{"compound": "a single Mo adatom on Cu(111) with Mo in a quarter of its top layer", "method": "r2SCAN+rVV10 in VASP", "remark": "not checked against measurements; functionals disagree on its spin; the added element's arrangement is assumed", "lowest hopping diffusion barrier [eV]": 0.463}